{"compound": "tetragonal Sc4Zn", "space_group": "I4/mmm", "method": "PBEsol", "average volume per atom [Å^3/atom]": 21.6}